the reaction Ni(dmap)2* → Ni(dmap)* + dmap* on Al/Ni-terminated NiAl(110) precovered with 1.8 dmap per nm², 1.64 nm² cell, dmap: 1-dimethylamino-2-propoxide
functional: RPBE//rev-vdW-DF2
remark: the layer rearranges into a higher form than its reference, and a lower one may exist; the search may have missed a lower arrangement of the layer; the clean surface was searched harder than the layer; DFT didn't follow the whole path; it binds differently on the clean surface; the clean surface's value is doubtful
transition-state destabilization relative to the clean surface, both energies referenced to the gas (positive = less stable): 1.92 eV

a-Al2O3/bixbyite In2O3(001), O atom (bonded to 1 Fe at 2.07 Å and 3 In at 2.16 to 2.20 Å; bonded to the added Fe; 5.1 Å into the bixbyite In2O3 from the interface) at Fe on In's site with added H (charge +1; spin moment 5 μB; 3.8 Å into the bixbyite In2O3 from the interface) in a stack
functional: r²SCAN ΔSCF on HSE06 geometries
remark: atoms' shifts narrowly missed their lab check; one small model of the interface; the mean of any spin-split line
core-level O 1s binding-energy shift (relative to the mean line inside the bixbyite In2O3 without the defect): 0.48 eV

the transition state of the gas-phase oxidative addition RhCl3 + Cl2 → RhCl5, triplet path
functional: ωB97X-D3(BJ)
imaginary frequency magnitude: 590 cm^-1
net charge of the first reactant fragment from Hirshfeld population analysis: -0.20 e
sum of atomic spin populations over the first reactant: 1.49

amorphous oxide with a metal composition of In:Ga:Zn = 2:1:2, In atom (neighbours O at 2.10, 2.10, 2.15, 2.27, 2.34 and 2.34 Å; nearest metal Zn at 2.89 Å; 3.76 Å from the defect) at interstitial H (charge +1; as a hydroxyl; nearest metals Zn at 2.5 Å, Ga at 2.5 Å, Zn at 2.5 Å, In at 2.7 Å and In at 2.7 Å)
functional: LAK on r²SCAN geometries
remark: such values missed their lab check, which had only other elements; a learned potential made the glass; includes a lasting rearrangement of the glass
quadrupole coupling constant C_Q of ¹¹⁵In: -273 MHz
asymmetry ηQ of the quadrupole coupling tensor: 0.60

vapor-phase ligand metathesis of TaBr5 with TiCl4 giving TaBr4Cl and TiBrCl3
functional: ωB97M-V//ωB97X-D3(BJ)
remark: not checked against measurements
molar reaction enthalpy ΔrH at T = 298 K: -3.5 kJ/mol
Gibbs free energy of reaction at 100 °C and 1 bar: -10.2 kJ/mol
Gibbs free energy of reaction at 200 °C and 1 bar: -12.0 kJ/mol
Gibbs free energy of reaction at 300 °C and 1 bar: -13.9 kJ/mol
Gibbs free energy of reaction at 400 °C and 1 bar: -15.7 kJ/mol

pristine (0001) facet of β-phase Si3N4, W atom (in F3W; bonded to 3 F, and to 3 N of the surface) of the adsorbed product of the step WF5* → WF4* + F* (earlier: WF6 dissociates at its bond to F), coverage 0.67 per nm²
functional: HSE06 ΔSCF on r²SCAN+rVV10 geometries
remark: its lab check passed, but had no case like this; the surface is metastable, as it has a lower form; its calibration, in a metal, may not carry over; the product may have lower forms; less sure, as electrons probably drifted into a level that the hole pulls down; less sure for a transition metal in a compound
W 4f7/2 binding energy (referenced to the vacuum level of the adsorbate-free surface, calibrated to one measured line): 41.32 eV

zircon (ZrSiO4), substitutional yttrium on the zirconium site (Y_Zr), charge +1, spin 1, about C1 symmetry, nucleus: O with 1 Si at 1.67 Å, 1 Zr at 2.20 Å and 1 Y at 2.61 Å, with the most spin
functional: r²SCAN on HSE06 geometries
quadrupolar coupling constant χ of oxygen-17: -6.64 MHz
atomic spin population (Voronoi partitioning): 0.438 electrons

amorphous In-Zn oxide (In:Zn = 1:3), O atom (of a hydroxyl; neighbours Zn at 2.05 Å (which has 4 O), In at 2.23 Å (6 O), In at 2.27 Å (4 O); H at 0.974 Å; 0.97 Å from the defect) at interstitial H (charge -1; as a hydroxyl; nearest metals In at 2.6 Å, Zn at 2.7 Å, In at 2.7 Å, Zn at 2.9 Å and Zn at 2.9 Å)
functional: r²SCAN ΔSCF
remark: a learned potential made the glass; it may ionize in a larger cell; metals trap two of the electrons, and in HSE06 such forms are almost never as stable as charge +1; includes a lasting rearrangement of the glass; without the cell's charged background, about 0.2 eV higher per unit of positive charge
O 1s BE shift vs. mean O BE of the defect-free film: 1.49 eV

Ge dangling bond (backed by two Si and one Ge) with N in place of the Ge near the interface of SiO2 on relaxed Si0.75Ge0.25(001), 0.9 Å into the Si0.75Ge0.25 from interface 1
functional: TASK
remark: one site in one model; shallow levels aren't counted
lowest-energy charge state over the entire Si0.75Ge0.25 bandgap: 0.00 e

product complex of the gas-phase protolysis MnCp2 + CH3SH → Mn(CH3S)Cp + CpH, sextet
functional: ωB97X-D3(BJ)
d(H–C) for the bond formed by the reaction: 1.10 Å
Mayer bond order of the H–C bond formed in the reaction: 0.91

fluorinated ZnO(10-10) surface of wurtzite, 11.9 F per nm², surface Zn atom (bonded to 2 O and F, and to I of the adsorbate; 1.1 Å below the adsorbate-free surface's top heavy atom) beside reacted SiH2I2 (split into FH2ISi (with F from the slab, with no bond to the surface) and I (on Zn)), coverage 0.75 per nm²
functional: r²SCAN ΔSCF on r²SCAN+rVV10 geometries
remark: its lab check passed, but had no case like this; the surface is metastable, as it has a lower form; other products may be lower
EB(Zn 2p3/2) − EB(substrate Zn 2p3/2): 0.25 eV
initial-state contribution to the Zn 2p3/2 core-level shift relative to the substrate peak: 0.05 eV
final-state term of ΔEB(Zn 2p3/2) relative to the substrate peak: 0.20 eV

rhombohedral bismuth telluride [R-3m, #166], substitutional hafnium on the bismuth site (Hf_Bi), with the pure elements as reservoirs
functional: HSE06
remark: a hybrid suits this metal reservoir poorly; not checked against measurements
defect formation energy E^f for a mid-gap Fermi level: -1.94 eV
thermodynamically stable charge state at EF = E_VBM + Eg/2: 1 e
formation energy at the VBM for charge state +1: -2.37 eV